First-principles data

monoclinic Na4P4O12·4H2O; r2SCAN meta-GGA; electron band mass 0.55 m_e
FrCmS2 in R-3m, #166; r²SCAN+rVV10; electron band mass 0.51 m_e